First-principles data

r²SCAN gives LuMg₂O₆Ta (R3) a weight gain in the first step of silicon uptake of 8.3 %.